Simulation summary

Al4PAs3 (space group P-4m2) by r2SCAN+D3(BJ) (remark: doubtful: it includes the strain energy of another functional's geometry) → ΔHf -0.63 eV per atom
MgCdZnSe2S (space group P1) by DFT-HSE06 → ΔHf -1.04 eV per atom
Ti3W2Ru (space group P4/mmm) by SOGGA11 → ΔHf -0.16 eV per atom
Ti2IrNiCu2Al2 (space group P-4m2) by BLYP (remark: doubtful: it includes the strain energy of another functional's geometry) → ΔHf -0.55 eV per atom
La2S2BrI (space group Pmm2) by r2SCAN+D4 → ΔHf -2.42 eV per atom
RuPt4 (space group R-3m) by optB88-vdW → ΔHf 0.01 eV per atom
Po3TeCl4 (space group Cm) by PET-MAD-S 1.6+D3(BJ) (machine-learned potential) → ΔHf -0.54 eV per atom
Hg4ZnSe2Te3 (space group R3m) by PET-OMat-S (machine-learned potential) → ΔHf -0.22 eV per atom
L21 TaRu2Al by DFT-HSE06 (remark: doubtful: it includes the strain energy of another functional's geometry) → ΔHf -1.02 eV per atom
SrBrI (space group P4/nmm) by AM05 → ΔHf -2.10 eV per atom
RuRhPt4Al6 (space group I4/mmm) by DFT-PBEsol → ΔHf -0.95 eV per atom
Al2NP (space group R3m) by revTPSS → ΔHf -0.66 eV per atom
MgTiAu2 (space group P6_3/mmc) by PET-MAD-S 1.6 (machine-learned potential) → ΔHf -0.40 eV per atom
Hf2TaNbC4 (space group Cmmm) by PET-OMat-S (machine-learned potential) → ΔHf -0.82 eV per atom
InPS3 (space group Cmc2_1) by r2SCAN+rVV10 (remark: doubtful: it includes the strain energy of another functional's geometry) → ΔHf -0.42 eV per atom
LiGaSTe (space group Cc) by DFT-r2SCAN → ΔHf -0.95 eV per atom